N incorporated in place of trivalent Ge (bonded to three Ge) near the interface of the GeO2/Ge(001) stack, 0.8 Å into the Ge from interface 1
functional: HISS
remark: one site in one model; not checked against measurements
passivation reaction energy (negative if exothermic) exchanging atoms with N2 molecules and Ge (Fermi level at mid-gap of Ge): 0.48 eV

Ge dangling bond (backed by two Si and one Ge) with N in place of the Ge near the interface of SiO2 on relaxed Si0.25Ge0.75(001), 0.9 Å into the Si0.25Ge0.75 from interface 1
functional: r²SCAN
remark: one site in one model; not checked against measurements
passivation reaction energy (negative if exothermic) exchanging atoms with N2 molecules and Ge (Fermi level at mid-gap of Si0.25Ge0.75): -0.30 eV